## orthorhombic Nb₂Ir₃Pt₃ [Fmmm, no. 69]
AM05 results
E_form: -0.56 eV per atom

## TiNb2Si2C5 [P3m1]
HSE06 results
E_form: -0.09 eV per atom